We ran rev-vdW-DF2 on the elementary step N$_2$O* → N$_2$* + O* on Cl-covered Mo(110) with 8.9 preadsorbed Cl atoms per nm² (in-plane cell area 1.12 nm²) (remark: the barrier may be far too high, as the path may not begin at the reactant's lowest pose; the layer rearranges into a higher form than its reference, and a lower one may exist) and found that its nitrogen-oxygen distance in the activated complex (bond being broken) is 1.35 Å, its magnitude of the TS imaginary frequency with the slab atoms held fixed is 99 cm-1, its net Bader charge of the adsorbate at the transition state is -1.31 e and its ZPE(TS) − ZPE(reactant state) is -0.05 eV.